First-principles data

## W2Pt4Ni3 in #12
r2SCAN meta-GGA results
minimum interatomic distance: 2.552 Å

## 2H-CdI2 in #164, sheet, layer count 3
r2SCAN+rVV10 results
VBM depth below vacuum: 6.60 eV

## BaSrAl4O8 in #1
DFT (PBEsol) results
ΘD (elastic): 450.6 K

## Mn3GeSn2 in #191
DFT-LDA results
DOS near EF (about ±0.4 eV): 0.875 states/eV per atom
spin polarisation of the electronic states near the Fermi level: 4.33 %
largest on-site spin moment: 2.256 μ_B

## Ti4AgIn3 in #69, Zn-on-In substitution (Zn(In)) (next to 4 Ag and 8 Ti), 1/12 substitution
r2SCAN meta-GGA results
energy of substitution: 0.43 eV

## LaNiAuSn2 in Cmme, Bi substituting for Sn (5-fold site), 1 in 12
WC results
DOS near EF (about ±0.4 eV): 0.425 states/eV per atom

## La2YGa6 in R-3m
HSE06 hybrid DFT results
E_f: -0.79 eV atom⁻¹

## MgLa2Cu3Zn4 in #115, neutral Cu vacancy (V(Cu)) (5-fold site), 30-atom supercell
r2SCAN meta-GGA results
remark: doubtful: the cells may differ in a second way, such as a distortion that only some of them made, so their differences needn't come from the stated change
mean radial shift ⟨Δr⟩ of the defect's first neighbours (negative if inward): -0.057 Å
largest displacement magnitude among host-lattice atoms: 0.343 Å

## Ba4GaFeSe2 in #6
HSE06 hybrid DFT results
total magnetic moment per atom: 0.29 μB per atom

## Al3BP3As in #25, Sb-on-As substitution (Sb(As)), 1/4 substitution
vdW-DF3-opt1 results
calculated widest gap in the density of states around EF: 0.502 eV
calculated energy separation between the highest filled and lowest empty states: 0.502 eV

## (110) Co4PdNi surface in #38, slab thickness = 5.4 Å
r2SCAN meta-GGA results
remark: doubtful: it includes the strain energy of another functional's geometry
surface energy γ: 2.27 J/m²

## (11-20) V2CGe surface in #160, slab thickness = 8.8 Å
DFT (PBEsol) results
surface energy γ: 2.74 J/m²

## Hf2ZrPd9 in #123, neutral Pd vacancy (V(Pd)) (site 2 of 4), relative to the pure elements, supercell of 24 atoms
PET-MAD-S 1.6 (machine-learned potential) results
formation energy E_f: 2.37 eV

## Zr6RhBi2 in #189, Pb-on-Bi substitution (Pb(Bi)), 1/6 substitution
HSE06 hybrid DFT results
DOS near EF (about ±0.4 eV): 0.618 states/eV per atom

## Sb2AsS2 in #12, Au-on-Sb substitution (Au(Sb)) (3-fold site), 1/12 substitution
vdW-DF-cx results
remark: doubtful: it includes the strain energy of another functional's geometry
energy of substitution: 1.85 eV

## Sc3Hf2ZrN6 in #12
PET-OMat-S (machine-learned potential) results
frequency of the lowest Γ-point optical mode (negative values denote imaginary frequencies): 134.6 cm-1